DFT results

According to r2SCAN+U+rVV10, CoTeO4 (#10) has a max. atomic-sphere spin moment m_s of 2.60 μB.